First-principles data

| compound | space group | case | method | remark | result |
|---|---|---|---|---|---|
| ordered In0.125Al0.875N | Cm, No. 8 | neutral interstitial N, 32-atom simulation cell, with respect to the elemental phases | PBEsol | doubtful: the cell isn't fully relaxed | formation energy 3.90 eV |
| Pt3In2 intermetallic | P63/mmc, No. 194 | Hg atom occupying an In lattice site (site 2 of 3), 1 of 16 replaced | HSE06 | doubtful | substitution energy 1.38 eV |